Computed values

According to LAK, FeTaO$_{4}$ (space group Cmmm) (remark: not the ground state) has a largest on-site spin moment of 4.195 Bohr magnetons. When FeTaO4 (P42/mnm) is measured, the ordered moment is 2.96 μB (for Fe, 77 K).